Computed values

When substitutional hafnium on an tungsten site in a-WSi₂ (mean value over the sites sampled) is calculated with PBEsol on r2SCAN geometries (remark: not checked against measurements; a learned potential made the glass), the E_sub (vs. bulk Hf and bulk W) is -0.44 eV.
We ran BEEF-vdW on rescaled rev-vdW-DF2 geometries on S substituting for one Si atom in the outermost layer of the Mo/Si-terminated tetragonal MoSi₂(110) surface (structural relaxation displaces sulfur from the site) (remark: the same calculation in rev-vdW-DF2 missed its lab check on pure metals) and found that its substitution energy of S for Si (S referenced to gas-phase H₂S minus H₂, Si to solid Si) is -0.91 eV and its segregation energy ΔE_seg referenced to a like site 4.5 Å beneath the surface (negative values favour this site) is -2.30 eV.